Compound	Symmetry	Method	Convex hull distance ΔE_hull [meV/atom]	Cohesive energy [eV atom⁻¹]	Crystal density [g/cm3]
C2PCl9	#166	r2SCAN+rVV10	136	2.97	2.34